Simulation summary

According to r2SCAN, Na₃K₇Cl₁₀ (Cmmm) has a magnetization M of 0.00 μ_B/atom.